Calculated properties

We ran r²SCAN+rVV10 shifted to the HSE06 gap on C11H7ClO3 (P-1) and found that its refractive index at 589 nm for light polarized at 31° to a is 1.52, its index of refraction at 36° to the b-axis for a wavelength of 589 nm is 1.98 and its refractive index at 589 nm at 30° to the c axis is 2.09.
When Ni2HfGa (P63/mmc) is calculated with r²SCAN, the bare intraband plasma frequency ħω_p is 4.54 eV, the smallest principal Drude plasma energy ħω_p is 3.41 eV, the lowest-energy plasmon is 14.87 eV, the total solar absorptance of an opaque surface is 48 %, the luminous transmittance T_lum for a 10 nm thin film is 33 % and the width of the photon-energy range with hyperbolic dispersion is 0.00 eV.
When Fe3O2F2 (Pmma) is calculated with r²SCAN+U, the E_hull is 57 meV/atom and the mass density is 4.70 g/cm3.
When Sr3Ag2Sn4 (C2/m) is calculated with r²SCAN, the real relative permittivity (n² − k²) at 633 nm is 7.0 and the absorptive part ε2 of the complex permittivity for 633 nm light is 14.
We ran r²SCAN on NbCo2P (Pnma) and found that its density of states at the Fermi level is 0.53 per eV per atom.
We ran r²SCAN+rVV10 on SnBi (I-4m2) and found that its Sn 5s projected DOS at the Fermi level (states/eV per Sn atom) is 0.11, its Sn 5p projected DOS at the Fermi level (states/eV per Sn atom) is 0.38, its Bi 6s projected DOS at the Fermi level (states/eV per Bi atom) is 0.043 and its Bi 6p projected DOS at the Fermi level (states/eV per Bi atom) is 0.49.
When EuZnGeS4 (Fddd) is calculated with r²SCAN, the net magnetization is 0.50 μB per atom.
When Li4FeO4 (P-1) is calculated with r²SCAN+U, the net magnetization is 0.00 μB per atom.
When LaPtCrO6 (P-31c) is calculated with r²SCAN, the Néel temperature is 32 K, the TMF is 64 K, the θCW is 64 K and the magnon band width is 50 meV.
When SrAgGa (Pnma) is calculated with r²SCAN, the theoretical electronic band gap is 0.00 eV.
When C30H18N6 (P-1) is calculated with r²SCAN+rVV10, the shortest C–H bond length is 1.08 Å, the shortest C–N bond length is 1.15 Å and the minimum C–C interatomic distance is 1.37 Å.
When Mg2Pt3Au3 (Pmmm) is calculated with r²SCAN, the Vzz at the Mg nucleus is 0.49 ×10²¹ V/m², the Mg quadrupolar asymmetry parameter ηQ is 0.87, the magnitude of e²qQ/h at the Mg site is 2.34 MHz and the highest pure quadrupole resonance frequency of magnesium is 0.632 MHz.
We ran r²SCAN on Ti4MnCo3 (P4/mmm) and found that its bulk resistivity times mean free path along the axis where the product is largest is 18.1 ×10⁻¹⁶ Ω m² and its spin polarization of the current is 47 %.
We ran r²SCAN on LaAg2Al2 (P4/nmm) and found that its average volume of lanthanum atoms by Bader partitioning is 23.4 Å^3, its average volume of silver atoms by Bader partitioning is 28.0 Å^3 and its average volume of aluminum atoms by Bader partitioning is 13.7 Å^3.
When Ba2Pd3Zn (Pmm2) is calculated with r²SCAN, the average interband dielectric loss factor ε″ over the 800–2500 nm band is 13.
When Mn4Al3 (C2/m) is calculated with r²SCAN, the normalized volume derivative of the magnetic moment, (V/M)(dM/dV) is 1.02 and the bulk modulus of elasticity is 72.9 GPa.
When ScHfIrZn (F-43m) is calculated with r²SCAN, the N(EF) with SOC is 0.39 per eV per atom and the cohesive energy with SOC is 5.18 eV per atom.
When C8H15N5O8 (P-1) is calculated with r²SCAN+rVV10, the hole effective mass mh* at 7° from [100] is 16 m₀ and the effective mass of holes at 6° to the ab-plane normal is 49 m₀.
When Cs2KCrH6 (Fm-3m) is calculated with r²SCAN, the elastic shear modulus is 14.6 GPa, the E-modulus is 35.9 GPa, the Poisson's ratio (μ) is 0.23, the mass density is 3.39 g/cm3, the bulk modulus of elasticity is 22.3 GPa and the universal anisotropy index A^U is 0.05.
We ran r²SCAN on Zr4NbTe4 (I4/m) and found that its 11 component of the elastic stiffness tensor in Voigt notation is 91.1 GPa, its 12 component of the elastic stiffness tensor in Voigt notation is 80.1 GPa, its 13 component of the elastic stiffness tensor in Voigt notation is 38.6 GPa, its 33 component of the elastic stiffness tensor in Voigt notation is 123 GPa, its 44 component of the elastic stiffness tensor in Voigt notation is 47.7 GPa and its 66 component of the elastic stiffness tensor in Voigt notation is 35.4 GPa.
When Ta2W3Mo2 (R-3m) is calculated with r²SCAN, the elastic shear modulus is 120 GPa, the E-modulus is 313 GPa, the Poisson's ratio (μ) is 0.31, the mass density is 16.1 g/cm3, the bulk modulus of elasticity is 274 GPa and the universal anisotropy index A^U is 0.20.
We ran r²SCAN+rVV10 on Ra3SrPo4 (Cmmm) and found that its per-atom electron population of the occupied Po(6p) states is 5.4 and its occupied Po 6p band center relative to the valence band maximum is -1.00 eV.
When NiMn4O8 (C2/m) is calculated with r²SCAN+U, the per-atom electron population of the occupied Ni(3d) states is 8.2, the occupied Ni 3d band center relative to the valence band maximum is -3.00 eV, the per-atom electron population of the occupied Mn(3d) states is 4.8, the occupied Mn 3d band center relative to the valence band maximum is -4.16 eV, the per-atom electron population of the occupied O(2p) states is 5.0 and the occupied O 2p band center relative to the valence band maximum is -3.66 eV.
We ran r²SCAN on Zr4BN (Imma) and found that its Vzz at the B nucleus is -0.33 ×10²¹ V/m², its B quadrupolar asymmetry parameter ηQ is 0.35, its magnitude of e²qQ/h at the B site is 0.320 MHz, its highest pure quadrupole resonance frequency of boron is 0.163 MHz, its Vzz at the N nucleus is -0.70 ×10²¹ V/m² and its N quadrupolar asymmetry parameter ηQ is 0.04.